First-principles data

[LDA] Si3C2Ge [Pmm2]: density of states N(E) averaged over approximately E_F ± 0.4 eV = 0.134 states/eV per atom
[PBE+D3(BJ)] niobium molybdenum sulfide NbMoS4 [Cm], bismuth substituting for sulfur (site 1 of 4), 1 in 24: density of states N(E) averaged over approximately E_F ± 0.4 eV = 0.405 states/eV per atom
[vdW-DF-cx] intermetallic CuAl7 [C2/m]: density of states N(E) averaged over approximately E_F ± 0.4 eV = 0.370 states/eV per atom
[r2SCAN] MoSiAs [P4/nmm], antimony substituting for silicon, 1 in 8: density of states N(E) averaged over approximately E_F ± 0.4 eV = 0.504 states/eV per atom
[PBE] titanium niobium aluminum carbide TiNb3Al2C2 [P3m1]: density of states N(E) averaged over approximately E_F ± 0.4 eV = 0.356 states/eV per atom
[optB86b-vdW] zirconium tantalum carbide ZrTa4C5 [C2/m], titanium substituting for tantalum (site 2 of 2), 1 in 12: density of states N(E) averaged over approximately E_F ± 0.4 eV = 0.294 states/eV per atom
[r2SCAN] tantalum niobium nitride Ta4NbN5 [P-6m2] (remark: doubtful: the average over energy may be far from the value at the Fermi level itself, and can even change the other way): density of states N(E) averaged over approximately E_F ± 0.4 eV = 0.047 states/eV per atom
[PBEsol] titanium tantalum silicide TiTaSi2 [Immm], arsenic substituting for silicon, under +1% of biaxial strain in the (010) plane (on the ordered crystal's own axes), 1 in 16: density of states N(E) averaged over approximately E_F ± 0.4 eV = 0.517 states/eV per atom
[revTPSS] GeCSi6 [Cm]: density of states N(E) averaged over approximately E_F ± 0.4 eV = 0.057 states/eV per atom
[LDA] NaCl-type ZrAs, neutral missing zirconium atom, 32-atom cell: density of states N(E) averaged over approximately E_F ± 0.4 eV = 0.436 states/eV per atom
[PBE] face-centered cubic Co, substitutional aluminum, 1 in 27: density of states N(E) averaged over approximately E_F ± 0.4 eV = 1.132 states/eV per atom, DOS spin polarization near E_F = -64.95 %, cell spin magnetic moment = 40.97 μ_B, highest spin magnetic moment among all atomic sites = 1.646 μ_B
[PBE] GeSi7 [R3], under -1.5% of biaxial strain in the (0001) plane ({111} on the underlying cubic axes): density of states N(E) averaged over approximately E_F ± 0.4 eV = 0.124 states/eV per atom
[PBEsol] TaNbCo4 [F-43m], neutral Co vacancy, 24-atom cell: density of states N(E) averaged over approximately E_F ± 0.4 eV = 1.472 states/eV per atom
[r2SCAN] Ga3AsP2 [P4mm]: density of states N(E) averaged over approximately E_F ± 0.4 eV = 0.330 states/eV per atom
[PBEsol] L11 PtCu [R-3m] (remark: doubtful): density of states N(E) averaged over approximately E_F ± 0.4 eV = 0.497 states/eV per atom
[LDA] cobalt nickel silicide CoNiSi4 [R-3m], neutral missing nickel atom, 24-atom cell: density of states N(E) averaged over approximately E_F ± 0.4 eV = 0.253 states/eV per atom
[PBEsol] intermetallic AuAl [P2_1/m], (010) facet, 3.5 Å film (remark: doubtful): density of states N(E) averaged over approximately E_F ± 0.4 eV = 0.418 states/eV per atom
[PBE] hafnium zirconium nitride HfZr2N3 [I4/mmm]: density of states N(E) averaged over approximately E_F ± 0.4 eV = 0.318 states/eV per atom
[LDA] Ni4GeSi3 [R3], aluminum substituting for germanium, 1 in 4: density of states N(E) averaged over approximately E_F ± 0.4 eV = 0.376 states/eV per atom
[LDA] TaWS2Se2 [P-6m2] (remark: doubtful): density of states N(E) averaged over approximately E_F ± 0.4 eV = 0.379 states/eV per atom
[PBEsol] intermetallic RhCoAl2 [P4/mmm]: density of states N(E) averaged over approximately E_F ± 0.4 eV = 0.372 states/eV per atom, DOS spin polarization near E_F = 10.62 %, highest spin magnetic moment among all atomic sites = 0.223 μ_B
[PBE] WMoAl10 [P312], neutral Al vacancy (site 5 of 5), 36-atom cell (remark: doubtful: the average over energy may be far from the value at the Fermi level itself, and can even change the other way): density of states N(E) averaged over approximately E_F ± 0.4 eV = 0.273 states/eV per atom
[PBEsol] NbSiC2 [P-4m2] (remark: doubtful): density of states N(E) averaged over approximately E_F ± 0.4 eV = 0.571 states/eV per atom
[AM05] titanium niobium molybdenum nitride Ti2NbMoN4 [P-3m1], neutral molybdenum-on-niobium antisite defect, 32-atom cell: density of states N(E) averaged over approximately E_F ± 0.4 eV = 0.570 states/eV per atom